Computed values

r2SCAN+rVV10 predicts that the (20-25) surface plane of InSn$_3$Sb in R3m, No. 160 has a surface energy σ of 0.8 J/m2.